Computed values

| compound | symmetry | system | theory | mean distance to the nearest neighbour [Å] | distance between the film's outermost nuclei [Å] | shortest distance between two atoms [Å] |
|---|---|---|---|---|---|---|
| BaCa6(11-20) slab | #148 | 8.2 Å film | PBEsol | 3.693 | 6.802 | 3.631 |
| Zr3PtNi2Zn3(10-10) slab | #189 | 12.0 Å film | r²SCAN | 2.558 | 10.48 | 2.486 |